Computed values

Calculations on Tl2HCl (space group P4/mbm) with DFT-PBE yield a calculated band gap of 0.97 eV.

Calculations on MgZn2O3 (space group Cm) (under biaxial strain of -1.2% in the (100) plane) with SevenNet-0 (machine-learned potential) yield a volume of 12.2 Å³ per atom.

With DFT-r2SCAN, we obtain for WO3 (space group Pm-3m) (+1.2% strain applied along the [111] axis) an energy relative to the unstrained cell of 1.189 meV/atom and a uniaxial stress, positive in tension of 2.444 GPa.

With DFT-r2SCAN, we obtain for Al4PAs3 (space group P-4m2) a formation energy of -0.66 eV per atom.